Simulation summary

organosilicate glass (SiCOH) with CH2 as a quarter of its bridges (modelled as Si32C16O48H32), reaction Si-O + HCl → Si-Cl + H-O of one molecule with one Si-O bond, at one 1.62 Å bond picked as typical, with the attacked Si bonded to 3 O and 1 C, and the leaving O to 2 Si at an angle of 142° to the bond, in the product; r2SCAN+rVV10 (remark: the glass is a bond-switching model; the attacked bond doesn't fully break); Bader charge of the attacked Si 3.10 e; Bader charge of the leaving O -1.56 e; Bader charge of the molecule's Cl -0.76 e; Bader charge of the transferred H 0.69 e
tBuSH adsorbed on α-cristobalite SiO2(101) with 4.9 single silanols per nm², molecularly adsorbed at 0.61 per nm²; r2SCAN+rVV10; net Bader charge on the adsorbate 0.06 e; vacuum level shift on adsorption -0.25 eV
RuO4 adsorbed on hydroxylated monoclinic HfO2(-111), with 2.3 terminal OH, 2.3 bridging OH and 2.3 H2O per nm², coverage 0.76 per nm², intact; r2SCAN+rVV10 (remark: not checked against measurements; a bond of the surface opens); adsorption energy (negative if bound) -1.01 eV
glassy In2O3, O atom (neighbours In at 2.09 Å (which has 6 O), In at 2.15 Å (6 O), In at 2.18 Å (6 O), In at 2.32 Å (6 O)), pristine, quenched model 2; r2SCAN ΔSCF (remark: not checked against measurements; a learned potential made the glass); core-level O 1s binding-energy shift (relative to its element's mean in the defect-free film) -0.01 eV
P-doped (20-21)[1-210] symmetric tilt GB in hcp Ru, areal solute density 1/0.72 nm⁻²; RPBE (remark: only its sign in r2SCAN was checked against measurements); Rice-Wang change in the work of separation per solute atom (negative if embrittling) (solute left where the cleavage finds it) -1.07 eV
B–N bond cleavage in adsorbed BN, leaving B* and N*, on CoSi2(111) with Si termination; harmonic transition-state theory on rev-vdW-DF2 (remark: this method missed its lab check on barriers; the saddle has no imaginary mode on a rigid slab); log10 of the forward rate constant in s⁻¹ (200 °C) -7.1; log10 of the forward rate constant in s⁻¹ (300 °C) -3.7; log10 of the forward rate constant in s⁻¹ (400 °C) -1.2
CH3C(CH2)CH3 adsorbed on Si-terminated tetragonal MoSi2(112); rev-vdW-DF2 (remark: this method missed its lab check on binding energies); harmonic free energy of adsorption at 10 Pa (200 °C) 0.18 eV; harmonic free energy of adsorption at 10 Pa (300 °C) 0.46 eV; harmonic free energy of adsorption at 10 Pa (400 °C) 0.74 eV
the aqueous cleavage of the Si-O bond of Si(OH)3-OGa(OH)2(H2O) (a cluster model of a silicate of Ga) by HF2⁻, 3 further explicit waters, etchant at 1 mol/L, associative path; ωB97M-V/C-PCM//B3LYP-D4 (remark: this method missed its lab check; the metal has fewer neighbors than in many solids, so may react far more easily than its film; the metal may hold too few waters; forms with a further bridge, which can be much lower, were left out); Gibbs energy barrier at 25 °C (largest rise from the reactants or any minimum reached first) 36.4 kJ/mol; log10 of the Eyring rate per bond in s⁻¹ (25 °C, 1 mol/L of etchant) 6.4
Mo native oxide, modeled as a-MoO3 with 4.1 OH/nm², reaction O-H* + Hf(OtBu)4 → O-Hf(OtBu)3* + tBuOH (Hf(OtBu)4 = tetrakis(tert-butoxo)hafnium), supercell area 1.46 nm², p_gas = 10 Pa; transition-state theory on r2SCAN+rVV10 (remark: this method missed its lab check on sticking probabilities; an upper limit; no saddle was found; one patch of a glass that a learned potential made; with estimated vibrations); log10 of the reaction probability per collision (250 °C) 0.0
amorphous In-Ga oxide (In:Ga = 1:2), Ga atom (neighbours O at 1.79, 1.84 and 1.91 Å; nearest metal Ga at 2.85 Å; 1.88 Å from the defect) with the most spin in its sphere at an O vacancy (charge +1; the missing O was bonded to 2 Ga; nearest metals Ga at 1.7 Å, Ga at 1.9 Å, Ga at 2.6 Å, In at 3.3 Å and In at 3.6 Å); LAK on r2SCAN geometries (remark: not checked against measurements; a learned potential made the glass; the isotropic part lacks core polarization; this form is never the stable one in HSE06); isotropic ⁶⁹Ga hyperfine coupling 1153 MHz; principal ⁶⁹Ga hyperfine value (smallest in size) 1086 MHz; principal ⁶⁹Ga hyperfine value (middle in size) 1089 MHz; principal ⁶⁹Ga hyperfine value (largest in size) 1285 MHz
amorphous Ga-Zn oxide (Ga:Zn = 5:1), Ga atom (bonded to 4 O; 3.94 Å from the defect) at interstitial H (charge -1; as H on metal; nearest metals Zn at 1.7 Å, Ga at 1.7 Å, Zn at 3.1 Å, Ga at 3.2 Å and Zn at 3.2 Å); HSE06 on r2SCAN geometries (remark: such values missed their lab check; a learned potential made the glass; usually not the lowest form at this charge; includes a lasting rearrangement of the glass); quadrupole coupling C_Q of ⁷¹Ga 16.4 MHz
gas-phase dissociative ionization e⁻ + Mo(NtBu)2(NH2)2 → Mo(NtBu)2(NH2)⁺ + NH2 + 2 e⁻; PBE0-D3(BJ)//ωB97X-D3(BJ) (remark: not checked against measurements); thermochemical threshold energy at 0 K 10.10 eV
amorphous InGaZnO4 of low density (5.24 g/cm³), O atom (bonded to 2 Ga and 1 Zn; 3.64 Å from the defect) at interstitial H (charge +1; as a hydroxyl; nearest metals Ga at 2.5 Å, Zn at 2.5 Å, Zn at 2.9 Å, In at 3.1 Å and In at 3.4 Å); r2SCAN (remark: such values missed their lab check; a learned potential made the glass); quadrupole coupling C_Q of ¹⁷O 3.51 MHz; field-gradient asymmetry η 0.75
Si(111), with one H on each top Si atom, after adsorbing 5.2 HF per nm², 1.15 nm² cell; r2SCAN+rVV10 (remark: a rebuilt layer, which a real surface needn't reach; from a provisional projection); mean ICOHP of the intact back bonds to Si before the modification (lifted surface Si bonded to 2 F of the added atoms) -5.55 eV; mean ICOHP of the intact back bonds to Si after the modification (lifted surface Si bonded to 2 F of the added atoms) -5.91 eV
hydrogenated amorphous silicon nitride (SiN:H) with 20% H (modelled as Si44N62H26), reaction Si-N + H2 → Si-H + H-N of one molecule with one Si-N bond, at the bond with the lowest transition state found; rev-vdW-DF2 on r2SCAN+rVV10 geometries (remark: barely checked against measurements; the glass is a bond-switching model; probably about 0.2 eV too low, to judge by coupled cluster on molecules; the attacked bond doesn't fully break); activation barrier (from the molecule's lowest state beside the bond) 1.19 eV
a-In–Ga–Zn–O with cation ratio In:Ga:Zn = 1:1:2, O atom (bonded to 1 In and 3 Zn; 3.32 Å from the defect) at an O vacancy (charge 0; the missing O was bonded to 1 Ga and 2 Zn; nearest metals Ga at 1.5 Å, Zn at 1.6 Å, Zn at 1.7 Å, Zn at 3.2 Å and Ga at 3.3 Å); r2SCAN (remark: such values missed their lab check; a learned potential made the glass); quadrupole coupling C_Q of ¹⁷O -3.08 MHz; field-gradient asymmetry η 0.56
gas-phase DI channel e⁻ + AuCl(PH3) → 2e⁻ + Au(PH3)⁺ + Cl; r2SCAN-D4//ωB97X-D3(BJ) (remark: not checked against measurements); thermochemical threshold energy at 0 K 11.19 eV
aqueous cleavage of the Si-O bond of SiH(OH)2-OSiH3 (a cluster model of hydrogen silsesquioxane) by acid hydrolysis with H3O⁺, extra explicit waters: 3, etchant: 1 M, mechanism: associative; B3LYP-D4/C-PCM (remark: this method missed its lab check; probably too high, as the hydronium must stay beside the bond); Gibbs energy rise at 25 °C (between the two points that set ωB97M-V's barrier) 93.4 kJ/mol
the fcc Rh(111) / 4 atomic planes of bcc W(110) / fcc Rh(111) junction, listed from the bottom up, matched at 6:5:6 surface cells, strained by up to 2.6%, each crystal's close-packed rows turned from the last one's by 19° then 19°, the two leads twinned; r2SCAN (remark: an idealized interface); net Bader charge per area of the lower Rh -4.4 e/nm²; net Bader charge per area of the W 8.8 e/nm²; net Bader charge per area of the upper Rh -4.4 e/nm²
gas-phase ion-pair formation e⁻ + tBuBr → CH3CBrCH3⁺ + CH3⁻ + e⁻, parent molecule: tert-butyl bromide; ωB97M-V//ωB97X-D3(BJ) (remark: not checked against measurements); thermochemical threshold energy at 0 K 10.78 eV
reaction CoCp2* → Co(cyclo[CCHCHCHCH])(Cp)* + H* on Al/Co-terminated CoAl(110); harmonic transition-state theory on r2SCAN+rVV10//rev-vdW-DF2 (remark: the same calculation in rev-vdW-DF2 missed its lab check on barriers; the energy of spin polarization is rev-vdW-DF2's; the slab's lower magnetic state isn't used); log10 of the backward rate constant in s⁻¹ (300 °C, per site at unit coverages) -3.4
gas-phase negative ion formation via e⁻ + CF3CF2CHF2 → CF3CF2CHF + F⁻, parent molecule: 1,1,1,2,2,3,3-heptafluoropropane; PBE0-D3(BJ)//ωB97X-D3(BJ) (remark: not checked against measurements); thermochemical threshold energy at 0 K 1.60 eV
cleavage of the Si–O bond by aqueous F⁻ in the Si(OH)F2-OSiH3 cluster model of SiO2, no further explicit waters, etchant at 1 mol/L, associative path; r2SCAN-D4/SMD//B3LYP-D4 (remark: this method missed its lab check; with so few waters the separated reactants lie too high, so the etchant seems too reactive); Gibbs energy barrier at 25 °C (largest rise from the reactants or any minimum reached first) 85.4 kJ/mol; log10 of the Eyring rate per bond in s⁻¹ (25 °C, 1 mol/L of etchant) -2.2
Mo growth on the Mo(110) surface by thermal ALD with Mo(η6-toluene)2/(CH3)2NNH2 cycles, doses: 10 Pa for 2 s then 100 Pa for 10 s, with 5 s purges; a mean-field microkinetic model on optB88-vdW//rev-vdW-DF2 (worse than guessing on published processes) (remark: this model missed its lab check; the model has no sink for the precursor's carbon, so any that stays limits growth; saturation is unsure, as dense layers rebuild the surface; no growth of Mo, with solid C favoured; that may be false, as this functional puts deposition too far uphill); net Mo growth per cycle (100 °C) 0.00 atoms/nm²; net Mo growth per cycle (200 °C) 0.00 atoms/nm²; net Mo growth per cycle (300 °C) 0.00 atoms/nm²; net Mo growth per cycle (400 °C) 0.00 atoms/nm²
sinoite (N2OSi2), F–vacancy complex (F_O–V_O), +1 charge state, slightly distorted from Cs to C1 symmetry; HSE06 at r2SCAN's lattice; mean distance from F to 2 Si neighbours (for the defect's F) 1.789 Å
bare AlN(10-10), neutral Zn atom on Al's site, lateral cell area of 1.23 nm²; r2SCAN+rVV10 (remark: a carrier lies partly on the slab's underside); Bader charge of the Zn atom (in the top atomic layer) 1.11 e; Bader charge of the Zn atom (in the second atomic layer) 1.15 e; Bader charge of the Zn atom (in the third atomic layer) 1.09 e; Bader charge of the Zn atom (in the fourth atomic layer) 1.11 e; Bader charge of the Zn atom (in the sixth atomic layer) 1.12 e
OZn, substitutional Li on the Zn site, -1 charge state, 1 × 10²⁰ defects per cm³, excluding phonon scattering by free carriers; HSE06 (partly with r2SCAN force constants) + T-matrix and Boltzmann transport (remark: the same calculation in r2SCAN missed its lab check on dopants that give free carriers; the defect's scattering is probably a little low); mean phonon-defect scattering rate (1.5 THz) 0.98 ns⁻¹; mean phonon-defect scattering rate (2 THz) 2.9 ns⁻¹; mean phonon-defect scattering rate (3 THz) 23 ns⁻¹; mean phonon-defect scattering rate (4 THz) 42 ns⁻¹
missing oxygen atom near the interface of o-Hf0.5Zr0.5O2(100) on a-SiO2, 3.3 Å from interface 2 in a-SiO2, coordinated by 2 Si; HSE06 (remark: one site in one model; this method missed its lab check); transition level above valence band of orthorhombic Hf0.5Zr0.5O2 (+2/0) 1.49 eV; transition level below conduction band of orthorhombic Hf0.5Zr0.5O2 (+2/0) 4.07 eV; transition level above valence band of amorphous SiO2 (+2/0) 2.02 eV; transition level below conduction band of amorphous SiO2 (+2/0) 5.45 eV
amorphous Si3N4 with 4.3 NH2 and 4.3 NH per 100 Å² of surface, reaction N-H* + Ru(tmm)(CO)3 → N-Ru(CO)3(tmm·H)* (Ru(tmm)(CO)3 = tricarbonyl(trimethylenemethane)ruthenium) at a full inhibitor layer of pivalic acid (bound by tBuCOOH + NH2* → C5H9O2* + NH3; 3.4 per nm²), less one molecule per cell,, slab cell with a surface area of 1.16 nm²; optB88-vdW//r2SCAN+rVV10 (remark: not checked against measurements; its edge-sharing tetrahedra may be unusually reactive; one patch of a glass that a learned potential made; the slab has a lower form); reaction energy (from the separated reactants to the adsorbed products) 0.98 eV
surface reaction CHCO_ads → CHC_ads + O_ads on single-crystal Rh(111); RPBE//rev-vdW-DF2 (remark: not checked against measurements); reaction energy (each species adsorbed separately) 0.56 eV
amorphous Al2O3 with 7.2×10¹⁴ OH/cm², Mo(CO)6 adsorbed on a full inhibitor layer of methanesulfonic acid (bound by MeSO3H + OH* → CH3SO3* + H2O; 3.6 per nm²), supercell area 1.11 nm², p_gas = 10 Pa; transition-state theory on r2SCAN+rVV10 (remark: not checked against measurements; one patch of a glass that a learned potential made; the slab has a lower form; with estimated vibrations); log10 of the equilibrium fractional coverage by the intact molecule, ignoring reactions (250 °C) -8.4
freestanding HfO2 membrane with (-111) faces and 6 cation layers, derived from the monoclinic P21/c polymorph, Al-doped at the slab center, 2 Al on Hf sites and 1 oxygen vacancy per 44 Å², unpassivated; PBEsol on r2SCAN+rVV10 geometries (remark: not checked against measurements); solution energy (taking up corundum and giving off monoclinic HfO2) 1.470 eV per Al; magnitude of the change on doping in the vacuum-level step 0.06 eV